| Compound | Space group | System | Functional | Remark | Result |
|---|---|---|---|---|---|
| the gas-phase dissociative ionization e⁻ + WMe3 → WMe2 + CH3⁺ + 2 e⁻ | - | - | ωB97M-V//ωB97X-D3(BJ) | not checked against measurements | thermochemical threshold energy at 0 K 12.76 eV |
| isolated neutral Sr–Os atom pair | - | lowest-lying state found, classical elastic scattering, repulsive part of the interaction, vs. relative kinetic energy | scalar-relativistic r²SCAN | not checked against measurements | momentum-transfer cross section (at 100 eV) 4.87 Å²; momentum-transfer cross section (at 300 eV) 3.24 Å²; momentum-transfer cross section (at 1000 eV) 1.88 Å²; momentum-transfer cross section (at 3000 eV) 1.04 Å² |
| TiSi2 (titanium disilicide) | Fddd | substitutional hafnium on the silicon site (Hf_Si) | RPBE on r²SCAN geometries | not checked against measurements | solution energy (against bulk Hf and bulk Si) 1.34 eV |
| non-crystalline In–Ga–Zn oxide with [In]:[Ga]:[Zn] = 1:3:2 | - | Ga atom (bonded to 4 O; 3.13 Å from the defect) at interstitial H (charge -1; as a hydroxyl; nearest metals Ga at 2.4 Å, Zn at 2.6 Å, In at 3.0 Å, Ga at 3.1 Å and Zn at 3.3 Å) | LAK on r²SCAN geometries | such values missed their lab check; a learned potential made the glass; metals trap two of the electrons, and in HSE06 such forms are almost never as stable as charge +1; includes a lasting rearrangement of the glass | quadrupole coupling C_Q of ⁷¹Ga 9.7 MHz |